DFT results

Formula  Symmetry  Case  Functional  Remark  Result
Mg4TeO7  F-43m  Al-on-Mg substitution (Al_{Mg}), 1 in 8  PBEsol  doubtful  net spin moment of the cell 0.066 μB; largest spin moment on one atom 0.012 μB
Nb2W2AsP3  Fmm2  neutral vacant W site (Va_{W}), 24-atom cell  PBEsol  -  density of states within about 0.4 eV of the Fermi level 0.328 states/eV per atom
VMg2Br6  P-31m  -  r2SCAN  -  formation energy -1.61 eV/atom
HgCdTe2(11-20) surface  P3m1  9.2 Å film  r2SCAN  -  electron affinity 3.97 eV
Ag3Zn(0001) surface  P63/mmc  11.6 Å film  PBEsol+D3(BJ)  doubtful: it includes the strain energy of another functional's geometry  surface energy 1.68 J/m2
SnSi3  Pmma  -  PBE  doubtful: it includes the strain energy of another functional's geometry  formation energy 0.11 eV/atom
GeSiN2O  P21  neutral vacant O site (Va_{O}), 30-atom cell, from the pure elements  SevenNet-0 (machine-learned potential)  -  formation energy 4.96 eV
polar orthorhombic zirconia(1 0 0) surface  -  5.3 Å film  PW91  -  ionization potential 7.38 eV